{"compound": "monoclinic ZrO2", "space_group": "P21/c", "system": "carbon-silicon pair (C_O–Si_Zr), charge +3, spin 1/2, on the O site with 3 Zr at a mean 2.09 Å, about C1 symmetry, nucleus: Zr with 7 O at 2.03 to 2.35 Å, 3.37 Å from the atom with the most spin", "method": "r2SCAN on HSE06 geometries", "⁹¹Zr nuclear quadrupole coupling constant (NQCC) [MHz]": -34.9, "spin-up minus spin-down electron count in the atom's Voronoi cell [electrons]": 0.011}
{"compound": "gaseous SnH2(C2H4)", "system": "name: (ethylene)dihydridotin", "method": "G0W0@ωB97X-D3(BJ)//ωB97X-D3(BJ)", "remark": "not checked against measurements", "binding energy of occupied level 8, counted from the highest, with levels of like energy grouped [eV]": 20.4, "binding energy of occupied level 9, counted from the highest, with levels of like energy grouped [eV]": 25.4}
{"compound": "4H-SiC", "system": "substitutional palladium impurity at the carbon site (Pd_C), 4H phase, 1×10^20 cm^-3 neutral defects on hexagonal C sites, average over crystal directions", "method": "HSE06 (partly with r2SCAN force constants) + T-matrix and Boltzmann transport", "remark": "the same calculation in r2SCAN missed its lab check; from a small supercell, whose images affect the defect strongly", "lattice thermal conductivity (LTC) at T = 200 K [W/m·K]": 202, "lattice thermal conductivity (LTC) at T = 400 K [W/m·K]": 111, "lattice thermal conductivity (LTC) at T = 600 K [W/m·K]": 81.4}
{"compound": "anatase (TiO2)", "system": "substitutional gadolinium impurity at the titanium site (Gd_Ti)", "method": "r2SCAN with HSE06 band edges", "remark": "the host's gap is unsure; the carriers probably lie mostly on the host's atoms; this method missed its lab check; 4f levels left out", "transition level ε(2+/+) measured from the VBM [eV]": 0.67, "transition level ε(2+/+) measured down from the CBM [eV]": 2.96, "transition level ε(+/-) measured from the VBM [eV]": 0.93, "transition level ε(+/-) measured down from the CBM [eV]": 2.71}
{"compound": "(0001)-oriented β-Si3N4 covered by OH and NH species at respective areal densities of 6.0 and 6.0 per nm²", "system": "etch step (*N)SiF3 + HF(g) + HF(g) → *NH + HF(g) + SiF4(g) (HF breaking the last Si-N back bond, with a second HF as the proton's relay; once the site has reacted with 2 HF), 1.50 nm² surface cell", "method": "r2SCAN+rVV10", "remark": "the adsorbed state has already changed a bond; the surface is metastable, as it has a lower form", "ZPE(TS) − ZPE(adsorbed reactant) [eV]": -0.08, "zero-point energy correction to the co-adsorption energy of the two reactant molecules [eV]": 0.16}
{"compound": "ZrO2/SiO2 on Si(001)", "system": "O atom (bonded to 2 Si at 1.67 to 1.68 Å with an angle of 168°; 1.7 Å from the defect's centre; 2.5 Å into the amorphous SiO2 from the Si/SiO2 interface at the channel's upper face) at interstitial H (charge +1; 1.0 Å into the amorphous SiO2 from the Si/SiO2 interface at the channel's upper face) in a stack", "method": "PBEsol ΔSCF on HSE06 geometries", "remark": "atoms' shifts narrowly missed their lab check; one small model of the interface", "defect-induced shift in the O 1s binding energy of the same atom [eV]": 0.78, "initial-state part of the defect-induced O 1s BE shift (same atom, with vs. without the defect) [eV]": 0.98, "core-hole screening contribution to the O 1s shift with respect to the same atom in the absence of the defect [eV]": -0.20}
{"compound": "aqueous H2O2–NH3 oxidation of the Ge–H bond of GeH2(SiH3)–H as a molecular model of SiGe", "system": "3 extra explicit H2O, preassociated etchant at 1 mol/L, concerted oxidation", "method": "ωB97M-V/SMD//B3LYP-D4", "remark": "this method missed its lab check; probably too high, as this functional overestimates saddles with a long O-O bond", "electronic energy of the transition state relative to the separated reactants (Ge-O forms, H-O forms, Ge-H breaks, O-O breaks and H transfer) [kJ/mol]": 115.1}
{"compound": "organosilicate glass (SiCOH) with CH2 as a quarter of its bridges (modelled as Si32C16O48H32)", "system": "reaction Si-C + H2S → Si-SH + H-C of one molecule with one Si-C bond, at one 1.84 Å bond picked as typical, with the attacked Si bonded to 3 O and 1 C, and the leaving C to 2 H and 2 Si at angles of 110°, 110° and 110° to the bond, at the transition state", "method": "r2SCAN+rVV10", "remark": "the glass is a bond-switching model; other bonds change too", "partial charge of the attacked silicon from Bader analysis [e]": 3.16, "net Bader charge on the departing C [e]": -0.95, "QTAIM charge of the molecule's S atom [e]": -0.49, "Bader charge of the transferred hydrogen [e]": -0.06}
{"compound": "amorphous oxide with a metal composition of In:Ga:Zn = 5:1:3", "system": "In atom (bonded to 5 O; 3.92 Å from the defect) at interstitial H (charge -1; as H on metal; nearest metals In at 1.8 Å, In at 1.9 Å, Zn at 2.8 Å, Ga at 2.9 Å and Zn at 3.2 Å)", "method": "r²SCAN", "remark": "not checked against measurements; a learned potential made the glass; usually not the lowest form at this charge; without the cell's charged background, about 0.2 eV higher per unit of positive charge; with the core hole its sign may differ", "In 1s binding energy shift in the initial-state approximation, relative to the In mean in the pristine film [eV]": 0.33, "initial-state indium 1s core-electron binding energy minus that of the same atom without the defect [eV]": -0.01}
{"compound": "free-standing (-111) slab of monoclinic (P21/c) HfO2 with 6 cation layers", "system": "with 2 H2O taken up on each face, doped with 2 N for O and 1 O vacancy per 44 Å² cell, dopants in the outermost cation layer", "method": "r2SCAN+rVV10", "remark": "not checked against measurements", "mean number of cations bound to NH2": 2, "mean bond length of NH2 [Å]": 2.30, "mean Bader charge of NH2 [e]": -0.63, "N–N nearest-neighbour separation [angstrom]": 3.63, "separation of the closest N–V_O pair [angstrom]": 3.36, "avg. bond-vector change (far from dopants) [angstrom]": 0.00}
{"compound": "Ca and Ti co-doped wurtzite AlN (8.33% and 8.33% of cation sites, respectively)", "system": "biaxially strained (+3%) (0001) film, single Al40Ca4Ti4N48 SQS, coherent polarization reversal through the layered hexagonal phase", "method": "GGA-PBEsol", "remark": "not checked against measurements", "polarization reversal barrier [meV per formula unit]": 136.4, "E_reversed − E_initial (dopants fixed in place) [meV per formula unit]": 13.9, "Ps along c (ΔP/2) [μC/cm²]": 109.1}
{"compound": "single Br atom inserted into amorphous TiSi", "system": "averaged over cells", "method": "r²SCAN", "remark": "not checked against measurements; a site's energy may be too low, if the glass itself settled; a most stable site has a host atom moved to another place, and a lower one may have been missed; a learned potential made the glass", "quantum zero-point correction to the solution energy at the preferred site from molecular Br2 gas [eV]": 0.02}